Calculated properties

Q: What does DFT-r2SCAN give for the Mn₂Fe₅Co(100) surface (I4mm, #107) (7.9 Å film)?
A: The density of electronic states g(E) within roughly 0.2 eV on either side of the Fermi level is 0.760 states/eV per atom, the spin polarization ratio near the Fermi energy is -58.70 % and the highest spin magnetic moment among all atomic sites is 3.946 Bohr magnetons.

Task: estimate the DFT-r2SCAN result for the point defect Zn(In) (next to 2 As and 2 Sb) in In₃Al₃As₄Sb₂ (P2, #3) (1 in 6).
Answer: unit cell dimension a 5.963 Å, lattice parameter b 5.955 Å, cell parameter along the c axis 9.604 Å, avg. dopant–NN distance (4 neighbors) 2.578 Å and change in average atomic volume -2.002 %

Q: What does HSEsol give for SrLa₄Se₅ (I4/mmm, #139)?
A: The density of electronic states g(E) within roughly 0.2 eV on either side of the Fermi level is 0.416 states/eV per atom.

Q: What does DFT-r2SCAN give for the point defect S(P) (next to 3 Ta and 3 W) in TaW₂MoP₄ (P-6m2, #187) (1 in 16)?
A: The unit cell dimension a is 3.254 Å, the cell parameter along the c axis is 12.87 Å, the avg. dopant–NN distance (6 neighbors) is 2.492 Å and the change in average atomic volume is -0.065 %.

Task: estimate the r²SCAN+D4 result for a neutral As interstitial in Ba2ZnNAs (P21/m) (30-atom cell, from the pure elements) (remark: doubtful: it includes the strain energy of another functional's geometry).
Answer: formation enthalpy 1.57 eV

Q: What does HSE06+D3 give for Al2SnI2Br4 (P1)?
A: The calculated electronic band gap is 3.14 eV.

Task: estimate the DFT-HSE06 result for Ti8Al2CN3O2 (Cm).
Answer: calculated electronic band gap 0.00 eV

Q: What does SevenNet-0+D3(BJ) (machine-learned potential) give for Ce substituting for La (19-fold site) in La2Ti2SiO9 (C2/m) (1 in 4)?
A: The ΔE_sub is 0.50 eV.

Task: estimate the r²SCAN+D3(BJ) result for the VTaO₄(001) surface (P2₁/c, #14) (5.0 Å film).
Answer: ionization energy 4.92 eV

Task: estimate the DFT-r2SCAN result for Ni₃Sn₂Sb₂ (Cm, #8).
Answer: V/N 18.1 A^3/atom

Q: What does r²SCAN-L give for the point defect Zn(Ga) in In₂GaAlSb₄ (P-4m2, #115) (1 in 4)?
A: The calculated largest energy gap near the Fermi level is 0.285 eV and the calculated energy of the lowest unoccupied state relative to the highest occupied state is 0.000 eV.

Q: What does DFT-r2SCAN give for SrAuP (Cmc2₁, #36)?
A: The frequency of the lowest Γ-point optical mode (negative values denote imaginary frequencies) is 26.89 cm⁻¹.

Task: estimate the r²SCAN+D3(BJ) result for the point defect Nb(Ti) in HfTiSe₃Te (P2₁/m, #11) (1 in 4).
Answer: density of electronic states g(E) within roughly 0.4 eV on either side of the Fermi level 0.392 states/eV per atom

Task: estimate the SevenNet-l3i5 (machine-learned potential) result for MgTi₃O₆ (R-3, #148).
Answer: frequency of the lowest Γ-point optical mode (negative values denote imaginary frequencies) 159.3 cm⁻¹

Q: What does AM05 give for TaAlN₂ (P3m1, #156)?
A: The calculated electronic band gap is 0.00 eV.

Q: What does rev-vdW-DF2 give for the point defect Si(As) in In₃AlAsSb₃ (P3m1, #156) (1 in 4)?
A: The density of electronic states g(E) within roughly 0.4 eV on either side of the Fermi level is 0.164 states/eV per atom.

Q: What does GW (G0W0 from r²SCAN) give for the point defect P(O) (site 2 of 8) in Hf₃ZrO₈ (Pm, #6) (1 in 16)?
A: The calculated energy of the lowest unoccupied state relative to the highest occupied state is 1.492 eV.

Task: estimate the HISS result for the Cu₂InAlTe₄(100) surface (I-42m, #121) (12.2 Å film).
Answer: calculated electronic band gap 1.62 eV

Q: What does DFT-HSE06 give for the point defect Sb(W) in WGe₂ (I4/mmm, #139) (1 in 9)?
A: The density of electronic states g(E) within roughly 0.4 eV on either side of the Fermi level is 0.233 states/eV per atom.

Q: What does AM05 give for the CaHfO₃(11-20) surface (R-3, #148) (5.5 Å film) (remark: doubtful: it includes the strain energy of another functional's geometry)?
A: The surface energy is 1.21 J m-2.

Q: What does HSE03 give for FePt5 (P-62m)?
A: The net magnetization is 0.95 μB/atom.

Task: estimate the MACE-MPA-0 (machine-learned potential) result for Co₂MoSi₃ (R3m, #160).
Answer: V/N 13.8 A^3/atom

Task: estimate the DFT-HSE06 result for Nb substituting for Ti in K2TiFeO6 (P4mm) (1 in 4).
Answer: density of electronic states g(E) within roughly 0.4 eV on either side of the Fermi level 0.092 states/eV per atom, total spin moment ms of the cell 10.12 Bohr magnetons and highest spin magnetic moment among all atomic sites 2.519 Bohr magnetons

Q: What does r²SCAN+D4 give for AuF₂ (Cmce, #64)?
A: The density of electronic states g(E) within roughly 0.2 eV on either side of the Fermi level is 0.449 states/eV per atom.

Task: estimate the TM result for Li substituting for Fe in Fe (Fm-3m) (1 in 27).
Answer: density of electronic states g(E) within roughly 0.4 eV on either side of the Fermi level 1.187 states/eV per atom, spin polarization ratio near the Fermi energy 15.73 % and highest spin magnetic moment among all atomic sites 1.195 Bohr magnetons

Task: estimate the DFT-r2SCAN result for the (10-11) surface of Fe4Co3 (R-3m) (10.1 Å film).
Answer: surface energy 2.96 J m-2

Q: What does PET-OMat-S (machine-learned potential) give for the point defect Co(Ga) (q = 0) in Heusler HfCo₂Ga (32-atom cell, from the pure elements)?
A: The formation enthalpy is 1.81 eV.

Q: What does DFT-PBEsol give for Ga substituting for Ti in Zn2TiO4 (P4322) (1 in 4)?
A: The ΔE_sub is 5.20 eV.

Task: estimate the DFT-r2SCAN result for a (11-20)-oriented film of HgAsP (about 9 Å thick (on the ordered crystal's own axes), with N for the outermost P).
Answer: ionization energy 4.90 eV

Q: What does HSEsol give for the HfTa₅Mo₆(001) surface (Immm, #71) (20.4 Å film)?
A: The calculated electronic band gap is 0.00 eV.

Q: What does GAM give for La₅Ag₄Al (P4/mmm, #123)?
A: The calculated electronic band gap is 0.00 eV.

Task: estimate the DFT-HSE06 result for the (110) surface of Y2Pt6Si (C2/m) (9.5 Å film).
Answer: calculated electronic band gap 0.00 eV